{"formula": "(2×1) phase of H-covered Ge(001)", "case": "reaction Si3H8(g) + H* → Si2H5* + SiH4(g) (exchange with a surface group; the molecule's Si atom gives one of its own H atoms to the leaving group, and takes the surface's) at a surface Ge atom, A = 2.56 nm² per surface cell", "xc": "HSE06-D3(BJ)//r²SCAN+rVV10", "remark": "not checked against measurements", "adsorption energy before reaction (negative if bound) [eV]": -0.69, "reaction energy (from the separated reactants to the separated products) [eV]": -0.68, "reaction energy (from the separated reactants to the adsorbed products, before desorption) [eV]": -0.94, "desorption energy of the gaseous product [eV]": 0.26}